First-principles data

DFT (r2SCAN) gives AuMoTi2 (P4/mmm) a minimum site-exchange energy of two unlike atoms of 1.09 eV.
DFT (r2SCAN) gives Bi7CoAl8B16O48 (C2) a shear modulus of 19 GPa and an elastic modulus (E) of 48 GPa.
HSE06+D3 predicts that Y2CI2 (R-3m) has an average volume per atom of 25.5 Å^3/atom.
DFT (r2SCAN) gives Cu2PS4 (I-42m) a heat of formation of -0.33 eV per atom.
RPBE predicts that In3S4(1 0 0) surface (I-43m) has a RPBE adsorption energy of H of 0.48 eV.
r2SCAN+rVV10 gives ordered HgTe0.8S0.2 (Imm2) an average volume per atom of 32.7 Å^3/atom.
r2SCAN+D4 predicts that As2Se3 (R-3m) has a magnetization M of 0.00 Bohr magnetons per atom.
DFT (r2SCAN) predicts that Al2Pt3Ir (Pmma) has a calculated density of 16.00 g/cc, a decomposition energy ΔEd (compound minus competing phases) of 43 meV per atom, a cohesive energy Ec of 6.03 eV per atom and a DOS at EF of 0.40 per eV per atom.
DFT (r2SCAN) gives Co2LiS4 (Fd-3m) a magnetization M of 0.00 Bohr magnetons per atom.
DFT (r2SCAN) gives MoScO2 (P2/c) a calculated density of 5.40 g/cc, a decomposition energy ΔEd (compound minus competing phases) of 428 meV per atom, a cohesive energy Ec of 6.21 eV per atom and a DOS at EF of 0.26 per eV per atom.
r2SCAN+rVV10 gives Be4CdTe5(1 2 0) surface (I-4) an IP of 5.55 eV.
the study of a defect (r2SCAN+rVV10, against HSE06's band edges) predicts that a substitutional lithium impurity at the cadmium site (Li_Cd) in In2CdSiAs4 (I-42m) has a mid-gap defect formation energy in the most favourable chemical-potential limit of 0.41 eV.
hybrid DFT (HSE06) gives In24CoSi23O72 (P312) a calculated bandgap of 2.41 eV.
r2SCAN, from the Fermi surface gives Al4FeTh (Cmcm) a mean free-carrier plasma frequency ωpl of 3.08 eV.
the study of a defect (r2SCAN, against HSE06's band edges) predicts that an oxygen vacancy (V_O) in rhombohedral AlBiO3 has an oxygen vacancy formation energy (oxygen-poor limit, EF at midgap) of 1.08 eV.
DFT (r2SCAN) predicts that Be8NiGe3Si4P16 (I-4) has a heat of formation of -0.34 eV per atom.
r2SCAN+rVV10 gives Mg5In2Se8 (P-3m1) a hydrogenic donor binding energy of 17.7 meV, an effective Bohr radius of a hydrogenic donor of 30.0 Å and a total (electronic + ionic) dielectric constant ε0 for screening of a point charge of 13.5.
hybrid DFT (HSE06) predicts that KTP-type KSnO5As has a calculated bandgap of 4.27 eV.
r2SCAN+rVV10 gives SnGaSrH (P3m1) a heat of formation of -0.58 eV per atom.
DFT (r2SCAN) gives Co2FeB(1 1 0) surface (Pnma) (remark: on (110), next to Co) a dissociation barrier of adsorbed H2 (r2SCAN) of 0.19 eV and an ETS(H2 dissociation, r²SCAN) of -0.11 eV.
DFT (r2SCAN) predicts that AlCr7VTa3 (P3m1) has a calculated density of 10.04 g/cc, a decomposition energy ΔEd (compound minus competing phases) of 155 meV per atom, a cohesive energy Ec of 4.66 eV per atom and a DOS at EF of 0.66 per eV per atom.
r2SCAN+U gives V2B2O5 (P-1) a calculated density of 3.72 g/cc.
DFT (r2SCAN) gives silver in an interstitial position (Ag_i) in CdNa2Ge2Se6 (Cc) (remark: may include the filling of a band) an Ag binding energy (one added atom) of -1.20 eV.
DFT (r2SCAN) predicts that InB3O6 (Ibam) has a shear modulus of 61 GPa and an elastic modulus (E) of 162 GPa.
DFT (r2SCAN) predicts that the (001) surface of Hf5MnZn4 (P4/mmm) (no spin) has a surface formation energy of 1.75 J m⁻².
HSE06, as a correction to r2SCAN predicts that the (0 0 1) facet of powellite (MoCaO4) has a depth of the HSE06 conduction band minimum below the vacuum level of 3.49 eV and an ionisation energy (IE) of the most stable crystal face calculated with HSE06 of 8.55 eV.
DFT (r2SCAN) predicts that GaSe2 (P-1) has a K0 of 16 GPa.
DFT (r2SCAN) gives PtPbSe (P213) a magnetization M of 0.00 Bohr magnetons per atom.
DFT (r2SCAN) predicts that Zr3SiC2(10-10) surface (P63/mmc) has an adsorption energy E_ads of O at the r2SCAN level of -2.158 eV.
DFT (r2SCAN) predicts that In2Hf6N (Fm-3m) has a calculated density of 12.45 g/cc, a decomposition energy ΔEd (compound minus competing phases) of 71 meV per atom, a cohesive energy Ec of 5.85 eV per atom and a DOS at EF of 0.99 per eV per atom.
hybrid DFT (HSE06) gives KSCN (Pbcm) a calculated bandgap of 5.25 eV.
RPA on RPBE's orbitals, for r2SCAN's lowest face gives Al3Pd2Y (P6/mmm) a γ_RPA of 1.65 J m⁻².